Within r²SCAN with HSE06 band edges, Pd2Ge on top of Ge (111) is found to have a barrier height ΦBn of 0.63 eV and a barrier height ΦBp of 0.03 eV.
the Pm-3m ScRh3 (111)/C2/c ZnSiO3 (100) interface was studied in r²SCAN+rVV10 with HSE06 band edges (remark: this method failed a lab check: a barrier's change between two metals on one substrate), where its barrier height ΦBn equals 1.18 eV and its barrier height ΦBp equals 4.37 eV.
P4/nmm BaHCl (001) on a F-43m AlSb (100) substrate was studied in r²SCAN+rVV10, where its separation work equals 0.51 J/m^2, its d_min (film–substrate) equals 2.41 Å and its dipole potential step across the interface equals -1.20 eV.
Within r2SCAN meta-GGA, Cl interstitial at the WSi2/Si interface with WSi2(110) ∥ Si(111) (0.49×10¹⁴ cm⁻²) (remark: another sort of site lies lower; the contact is strongly strained; an idealized interface; this method failed its lab check) is found to have a segregation energy from bulk Si of -1.90 eV and an E(solute at interface) − E(solute in bulk WSi2) of -9.32 eV.
Within r²SCAN with hybrid band edges, the a-Ca0.7Ga0.3O0.99N0.11/Ge interface (remark: a learned potential made the glass; this method failed its lab check) is found to have a conduction band step from Ge to Ca0.7Ga0.3O0.99N0.11 of 1.642 eV and a valence band step from Ca0.7Ga0.3O0.99N0.11 to Ge of 2.074 eV.
Within r²SCAN+rVV10 with HSE06 band edges, Imma Zn2SnO4 (001) [spinel (100)] grown on P4_2/mnm MgF2 (110) is found to have a valence band step from MgF2 to Zn2SnO4 of 3.95 eV and a conduction band step from MgF2 to Zn2SnO4 of -2.87 eV.
Within r²SCAN+rVV10, Fm-3m VN (100) on a Pa-3 PtP2 (100) substrate (remark: this method failed a lab check: work of separation) is found to have a separation work of 1.91 J/m^2.
Within r²SCAN+rVV10 with HSE06 band edges, P4_2/mnm GeO2 (100) grown on P4/nmm LaOF (001) is found to have a valence band step from LaOF to GeO2 of -0.01 eV and a conduction band step from LaOF to GeO2 of -2.66 eV.
Within HSE06 + spin-orbit coupling, In0.125Al0.875N/AlN on AlN(10−10) (remark: this method failed a lab check: barrier for holes) is found to have a valence band step from AlN to In0.125Al0.875N of 0.238 eV.
Within HSE06 hybrid DFT, Si in place of Ga or In at the interface of In0.5Ga0.5P on GaAs(001) (1.56×10¹⁴ per cm²) is found to have an E(solute at interface) − E(solute in bulk GaAs) of -0.13 eV, an E(solute at interface) − E(solute in bulk In0.5Ga0.5P) of 0.11 eV and a partition energy in In0.5Ga0.5P relative to GaAs of -0.24 eV.
the P6_3/mmc Tb (0001)/P6_3mc ZnS (10-10) [4H polytype] interface was studied in r²SCAN+rVV10 with HSE06 band edges (remark: this method failed a lab check: a barrier's change between two metals on one substrate; 4f levels left out), where its barrier height ΦBn equals 0.47 eV and its barrier height ΦBp equals 2.98 eV.
Pm-3m RbAu (110) grown on P6_3mc InN (11-20) was studied in r²SCAN+rVV10 with HSE06 band edges, where its valence band step from InN to RbAu equals 1.26 eV and its conduction band step from InN to RbAu equals 0.76 eV.